{"formula": "monoclinic HfO2", "case": "Y incorporated on the Hf sublattice complexed with Zr incorporated on the Hf sublattice, charge 0, spin 1/2, about C1 symmetry, nucleus: Zr with 7 O at 1.99 to 2.26 Å, part of the defect, 3.72 Å from the atom with the most spin", "xc": "PBEsol on HSE06 geometries", "net spin on the atom (in its Voronoi cell) [electrons]": -0.002}
{"formula": "4H-SiC", "sg": "P63mc, #186", "case": "P incorporated on the Si sublattice complexed with an interstitial F atom, 4H polytype, charge +1, spin 1/2, on the quasi-cubic site of Si, about C1 symmetry, nucleus: F with 1 Si at 1.64 Å, part of the defect, 2.02 Å from the atom with the most spin", "xc": "HSE06", "remark": "this charge is never the stable one", "net spin on the atom (in its Voronoi cell) [electrons]": 0.087, "net s spin on the atom (in its PAW sphere) [electrons]": 0.007, "net p spin on the atom (in its PAW sphere) [electrons]": 0.063}